Computed values

| formula | space group | case | functional | γ_surf [J m-2] |
|---|---|---|---|---|
| Pt2PdSi | Cmcm | (010) surface | r2SCAN | 1.55 |
| BeGeN2 | C222 | (301) surface | r2SCAN | 2.54 |